HSE06 gives Mg3Hg2S3Te2 in I-4m2 a calculated band gap of 1.28 eV.
revM11 predicts that ordered CsAuSe0.5S2.5 in C2, no. 5 has a calculated band gap of 7.68 eV.